Computed values

Within HSE06, interstitial O near the interface of amorphous SiO2 on amorphous InGaZnO4 (model 2) (in amorphous InGaZnO4, 4.0 Å from interface 2, coordinated by 2 In and 1 Zn in charge state +1 and by 2 In and 1 Zn in charge state -2) (remark: one site in one model; the defect moves or rebonds away from this site; its depth differs with its charge; this method missed its lab check) is found to have a 17O isotropic hyperfine interaction at the main spin-bearing atom, charge state -1 of -80.8 MHz.

O interstitial near the amorphous HfO2/amorphous In2O3 interface (interface 2, depth 2.3 Å into a-In2O3, CN(In) = 1 and CN(O) = 1 for charge +2, CN(In) = 3 for charge -2) was studied in HSE06 (remark: one site in one model; the defect moves or rebonds away from this site; its depth differs with its charge; this method missed its lab check), where its 17O isotropic hyperfine interaction at the main spin-bearing atom, charge state -1 equals -40.8 MHz.

Within HSE06, interstitial O near the interface of amorphous HfO2 on amorphous InGa3Zn2O8 (1.0 Å into the amorphous InGa3Zn2O8 from interface 2, bonded to 1 Hf + 1 In + 2 O at charge +2, bonded to 2 Hf + 1 In at charge -2) (remark: one site in one model; this method missed its lab check) is found to have a 17O isotropic hyperfine interaction at the main spin-bearing atom, charge state +1 of -46.3 MHz.